First-principles data

1. acid dissociation [Sn(C$_3$H$_2$O$_4$)(H$_2$O)$_2$] ⇌ [Sn(C$_3$H$_2$O$_4$)(OH)]⁻ + H$_2$O + H⁺ in aqueous solution, ligand, in any protonation state: malonate: ωB97M-V/SMD//B3LYP-D4 with 12 explicit outer waters plus a DLPNO-CCSD(T) correction found without them (remark: the same calculation in ωB97M-V/SMD missed its lab check; the method's mean absolute error on like measurements is 1.9 log units) acid dissociation constant (pKa) at 25 °C 5.7
2. gaseous Ni(CO)2, name: dicarbonylnickel: G0W0@ωB97X-D3(BJ)//ωB97X-D3(BJ) (remark: not checked against measurements) binding energy of occupied level 7 counted down from the HOMO, degenerate levels counted once 16.1 eV, binding energy of occupied level 8 counted down from the HOMO, degenerate levels counted once 19.2 eV, binding energy of occupied level 9 counted down from the HOMO, degenerate levels counted once 35.0 eV